Simulation summary

With r²SCAN, we obtain for tetragonal Pd6AlTe (P4/mmm) a perceptual lightness L* of 83, an a* of 1, a yellowness (b*) of 1 and a C* of 1.
With r²SCAN, we obtain for LaYMo2Si2C (Cm) a perceptual lightness L* of 76, an a* of -2, a yellowness (b*) of 3 and a C* of 4.